DFT results

compound & theory & remark & Hirshfeld charge at the Rh center of the product [e] \\
\hline
gas-phase oxidative addition Rh(MeCp) + SiHCl3 → RhH(SiCl3)(MeCp) & ωB97X-D3(BJ) & an atom bridges the metal and another atom in the product & 0.19 \\
oxidative addition reaction RhCl₃ + HF → RhHCl₃F in the gas phase & ωB97X-D3(BJ) & a species has a lower, rearranged form & 0.49 \\